Simulation summary

[ωB97M-V//ωB97X-D3(BJ)] gaseous AsF5, name: arsenic pentafluoride: weight of F-centered 2p orbitals in the vertical-ionization hole orbital = 100 %, RMS radius of the orbital vacated by vertical ionization = 1.8 Å
[HSE06 on r2SCAN geometries] amorphous multicomponent oxide with In, Ga and Zn cations in a mole ratio of 1:3:2, In atom (neighbours O at 2.04, 2.05, 2.09 and 2.09 Å; nearest metal Ga at 2.83 Å; 4.62 Å from the defect) at an O vacancy holding one H (charge 0; as H on metal; the missing O was bonded to 2 Ga and 1 Zn; nearest metals Ga at 1.7 Å, Zn at 2.0 Å, Ga at 2.8 Å, Ga at 3.3 Å and Ga at 3.3 Å) (remark: a learned potential made the glass; it may ionize in a larger cell; this form is never the stable one in HSE06): s-projected atomic spin population (PAW sphere) = 0.009 electrons, p-electron spin moment of the atom within its PAW sphere = 0.002 electrons, l = 2 spin population in the atom's PAW augmentation sphere = 0.005 electrons
[r2SCAN+rVV10] glassy Zn2SiO4, reaction Si-O + HF → Si-F + H-O of one molecule with one Si-O bond, at one 1.65 Å bond picked for a low product, with the attacked Si bonded to 4 O, and the leaving O to 1 Si and 2 Zn at angles of 119° and 123° to the bond, in the product (remark: a learned potential made the glass; other bonds change too; the molecule splits at another bond first): r(Si_attacked–O_leaving) = 3.29 Å, r(Si_attacked–F_molecule) = 1.63 Å, d(F_molecule–H_transferred) = 3.07 Å, separation between the departing oxygen and the hydrogen being transferred = 0.97 Å
[r2SCAN with HSE06 band edges + a polaron self-interaction correction] α-Al2O3 (R-3c), Gd on Al's site (remark: the host's gap may be too narrow; 4f levels left out): (0/+) thermodynamic transition level above the valence band edge = 1.27 eV, (0/+) thermodynamic transition level below the conduction band edge = 6.84 eV
[HSE06 on r2SCAN geometries] non-crystalline In2O3, In atom (bonded to 4 O; 3.98 Å from the defect) at an O vacancy holding two H (charge 0; as two H on metals; the missing O was bonded to 4 In; nearest metals In at 2.0 Å, In at 2.2 Å, In at 2.3 Å, In at 2.6 Å and In at 3.7 Å) (remark: such values missed their lab check, which had only other elements; a learned potential made the glass; the sign means little, as η is near 1): ¹¹⁵In C_Q = 95 MHz
[transition-state theory on r2SCAN+rVV10 (no better than guessing on published processes)] bare Si(100), with buckled dimers (p(2×2)) versus dried amorphous SiO2, with strained, exposed Si and 1.4 free OH per nm², initial uptake of B2H6 with no inhibitor, at 10 Pa precursor (remark: this method missed its lab check on sticking probabilities; first steps on ideal surfaces, not a film's selectivity; one patch of a glass that a learned potential made; the slab has a lower form; this approach missed its lab check on selectivity; uptake on bare Si may be too low): log10 of the uptake rate on bare Si over that on dried SiO2 (400 °C) = 3.9
[HSE06 on r2SCAN geometries] zinc selenide (ZnSe) (F-43m), four-layer hexagonal inclusion on (111), interface pair recurring every 52 Å (remark: not checked against measurements; a shift away from the gap comes only from the repetition): calculated narrowing of the energy gap Eg = -0.002 eV, ΔEv relative to the perfect crystal = 0.013 eV, ΔEc relative to the perfect crystal (positive = higher in energy) = 0.015 eV
[ωB97M-V//r2SCAN+rVV10] CF4 on 4H-SiC(0001) terminated by one H atom per surface Si atom, adsorbed without dissociation, 1.02/nm² (remark: not checked against measurements): E_ads (negative for stable adsorption) = -0.16 eV
[r²SCAN] Ir (Fm-3m), free-standing 0.68 nm thick (110) film, 5 atomic layers, with 9.5 Cl atoms/nm² adsorbed in an ordered layer on the top face (remark: magnetic here, unlike the bulk, perhaps spuriously; functionals differ widely on its moments): N(EF) per atom of the conductor = 1.26 states/(eV atom)
[RPBE//rev-vdW-DF2] reaction Ni(acac)2(g) + 3 H2(g) + 2 SiH4(g) → NiSi2(s) + 5 C2H4(g) + 4 H2O(g), acac: acetylacetonate (remark: this method missed its lab check, putting depositions too far uphill): reaction energy (electronic) = -1.68 eV, Gibbs reaction energy at 200 °C, all gases at 1 bar each = -3.63 eV, Gibbs reaction energy at 300 °C, all gases at 1 bar each = -4.18 eV, Gibbs reaction energy at 400 °C, all gases at 1 bar each = -4.72 eV
[r2SCAN-D4//ωB97X-D3(BJ)] gaseous Ni(SiH3)Cp (remark: the singlet is spin-contaminated, so the true gap may be twice this): singlet energy relative to the triplet = 23.4 kJ mol⁻¹
[r2SCAN (VASP)] aluminum antimonide (AlSb) (F-43m), Ge_Sb at the (111) intrinsic stacking fault, q = -1 (remark: not checked against measurements; uncertain by about 0.005 eV from the potential step across the fault): dopant segregation energy at the site closest to the fault plane, taken from the side of the polar fault with the lower dopant energy, negative values meaning segregation is favored = 0.037 eV, minimum segregation energy over sites near the planar fault, for the side of the polar fault on which the defect has the lower energy, negative if bound to the fault = 0.013 eV
[PBEsol + Landauer transport] P substituting for Cu at the (112)[1-10] symmetric tilt grain boundary in θ-CuAl2, 1.21 at/nm² of solute (remark: the same calculation in r2SCAN missed its lab check on pure metals' clean boundaries; may include another fault beside the boundary; a lower structure may exist; may not be converged): solute-induced increase in specific grain boundary resistance = 0.132 fΩ m², RA = 0.648 fΩ m², electron reflection coefficient R (mean) = 40.0 %, Landauer conductance per unit cross-sectional area = 0.6168 ×10¹⁵ S/m²
[B2GP-PLYP-D3(BJ)//ωB97X-D3(BJ)] gas-phase DEA reaction GeH(OH) + e⁻ → Ge(OH)⁻ + H (remark: not checked against measurements): thermodynamic threshold energy at 0 K = 2.24 eV
[transition-state theory on HSE06-D3(BJ)//r2SCAN+rVV10] amorphous SiO2 surface bearing 4.1 OH groups per nm², reaction O-[C3H9Si]* + Ru(acac)2(CO)2 → O-Ru(acac)(CO)2* + [C3H9Si]acac (Ru(acac)2(CO)2 = bis(acetylacetonato)dicarbonylruthenium) at a full inhibitor layer of (dimethylamino)trimethylsilane (bound by SiMe3(NMe2) + H* → SiC3H9* + C2H7N; 2.8 per nm²), less one molecule per cell,, cell footprint 1.45 nm², gas pressure set to 10 Pa (remark: not checked against measurements; a higher saddle may lie on the way; crowded by its periodic images; one patch of a glass that a learned potential made; the slab has a lower form; with estimated vibrations): common logarithm of the forward reaction rate coefficient (per second, from the adsorbed state) at 250 °C = -19.5
[GGA-PBEsol] platinum silicide (PtSi) (Pnma), chemical (antisite) disorder, LRO parameter 0.50, ordered = 1, random = 0 (remark: the perfect host distorts too; the lattice partly rebuilt itself on relaxing; a cell changed shape, which a film might not allow; not fully relaxed): typical spacing from one platinum atom to the closest other platinum atom = 2.78 Å, typical interatomic distance from platinum to the closest silicon atom = 2.37 Å, typical spacing from one silicon atom to the closest other silicon atom = 2.57 Å